Computed values

| formula | space group | system | functional | result |
|---|---|---|---|---|
| Pb₂CGe | P6₃mc | - | TPSS | density of states within about 0.4 eV of the Fermi level 0.374 states/eV per atom |
| ZrS₂ | - | 2D sheet, two layers, turned 180°, S over Zr | rSCAN | electron affinity 5.43 eV |